Calculated properties

| Formula | Symmetry | Case | Theory | Remark | Result |
|---|---|---|---|---|---|
| Zr2CrAu | Fm-3m | - | HSE12s | doubtful: a missing or small moment may come from starting with too little spin, or none | K0 144 GPa |
| Mg2In2O5 | R3m, rhombohedral | +1.5% uniaxial deformation along [0001] | r²SCAN | - | strain energy per atom 1.555 meV per atom; σ (uniaxial, tension positive) 2.578 GPa |
| CaCd2ZnTe4 | R3m, rhombohedral | - | GGA-PBEsol | - | electron effective mass 0.10 mₑ |
| Ba3In2Zn | P4/mmm, tetragonal | - | PET-OMAD-S (machine-learned potential) | - | stiffness matrix element C44 20.00 GPa; polycrystalline Poisson's ratio ν (Hill average) 0.266; polycrystalline longitudinal sound velocity 2.768 km/s; transverse sound velocity vt of the polycrystalline aggregate 1.563 km/s; Debye characteristic temperature from elastic data 158.3 K |